First-principles data

r2SCAN+rVV10 predicts that CdIBr (C2/m) has a formation enthalpy of -0.8 eV atom⁻¹.